Calculated properties

| Compound | Space group | Functional | Result |
|---|---|---|---|
| monoclinic Mg4PdSn | C2/c, #15 | r2SCAN | unscreened plasma energy of free electrons 3.90 eV; least unscreened plasma energy over polarisations 3.50 eV; lowest plasmon 11.34 eV; plasmonic quality −ε1/ε2 at 633 nm 0.55; sunlight absorbed by an opaque piece 31 %; daylight through a 10 nm film 18 % |
| trigonal LiCaVF6 | P312, #149 | r2SCAN+U | volume 12.4 Å³ per atom |